Computed values

cubic platinum (Pt) [Fm-3m, cubic], Nb substituting for Pt at the unstable stacking fault for 1/6[11-2] slip on (111)
functional: DFT-r2SCAN
remark: not checked against measurements
segregation energy at the site closest to the fault plane (negative = bound): -0.062 eV
segregation energy at the lowest-energy site near the fault (negative = bound): -0.087 eV
Δγ per 1% of sites (dilute random solution estimate): -8.0 mJ/m²

Ge [Fd-3m], N on Ge's site at the intrinsic stacking fault on (111), charge +1
functional: PBEsol on rescaled r2SCAN geometries (VASP)
remark: not checked against measurements
segregation energy at the site closest to the fault plane (negative = bound): -0.018 eV
ΔE_seg at the r2SCAN-preferred site near the fault (not the lowest-energy site in the present method), negative if bound: -0.012 eV

Al at one N site 2.1 Å deep in the TiN(100) slab
functional: r2SCAN+rVV10 on rescaled rev-vdW-DF2 geometries
remark: the same calculation in rev-vdW-DF2 missed its lab check on pure metals; metastable, as a structure with a displaced host atom lies over 1 eV lower; reference state: run without spin, though it may be magnetic
solute segregation energy (zero at the corresponding site 4.3 Å deep, negative where this site is more stable): -0.53 eV

Ag [Fm-3m], Si on Ag's site at the coherent twin boundary on (111)
functional: r2SCAN (VASP)
remark: not checked against measurements
segregation energy at the site closest to the fault plane (negative = bound): -0.026 eV

Ti [P63/mmc], Ni on Ti's site at the I2 stacking fault on (0001)
functional: RPBE on r2SCAN geometries
remark: not checked against measurements
segregation energy at the site closest to the fault plane (negative = bound): -0.070 eV
segregation energy at the lowest-energy site near the fault (negative = bound): -0.145 eV

one Mo atom replacing one Al atom 2.9 Å under the Al-terminated (100) face of NiAl
functional: BEEF-vdW on rescaled rev-vdW-DF2 geometries
remark: the same calculation in rev-vdW-DF2 missed its lab check on pure metals
solute segregation energy (zero at the corresponding site 5.7 Å deep, negative where this site is more stable): -0.23 eV

cubic columbium (Nb) [Im-3m, cubic], F interstitial at the (112) coherent twin boundary, translated along the interface relative to the ideal geometry
functional: RPBE on r2SCAN geometries
remark: not checked against measurements; may be too low, as whole planes slid; may not be converged with the cell's size
ΔE_seg, most favourable site in the fault, negative values favouring segregation: 0.121 eV

cubic boron monophosphide (BP) [F-43m, cubic], Y_B at the (111) CTB, twinned by rotation, not reflection, net charge 0
functional: r2SCAN (VASP)
remark: not checked against measurements; a lower structure may be missing
segregation energy at the site closest to the fault plane (negative = bound): 0.068 eV
segregation energy at the lowest-energy site near the fault (negative = bound): -0.318 eV
change in the fault energy per 1% of sites (of the B sites, estimated for a dilute random solution): 5.0 mJ/m²

cubic gallium monophosphide (GaP) [F-43m, cubic], He interstitial at the (111) coherent twin boundary, twinned by rotation, not reflection, net charge 0
functional: PBEsol on rescaled r2SCAN geometries (VASP)
remark: not checked against measurements
ΔE_seg, most favourable site in the fault, negative values favouring segregation: -0.208 eV

hexagonal hafnium metal (Hf) [P6₃/mmc, hexagonal], Se substituting for Hf at the I2 intrinsic stacking fault on (0001)
functional: PBEsol on r2SCAN geometries
remark: not checked against measurements; a lower structure may be missing
segregation energy at the site closest to the fault plane (negative = bound): -0.530 eV

substitutional Sb on the Ti site 4.2 Å below the Si-terminated C49-TiSi₂(021) surface, cell axes ordered a < c < b
functional: r2SCAN+rVV10 on rescaled rev-vdW-DF2 geometries
remark: the same calculation in rev-vdW-DF2 missed its lab check on pure metals; the real surface would probably be partly covered by its own adatoms; reference state: metastable, as a structure with a displaced host atom lies over 1 eV lower
solute segregation energy (zero at the corresponding site 4.5 Å deep, negative where this site is more stable): 0.31 eV

Zr substituting for one Si atom in the top layer of the Co/Si-terminated CoSi(100) surface
functional: rev-vdW-DF2
remark: this method missed its lab check on pure metals
solute segregation energy (zero at the corresponding site 4.4 Å deep, negative where this site is more stable): -1.32 eV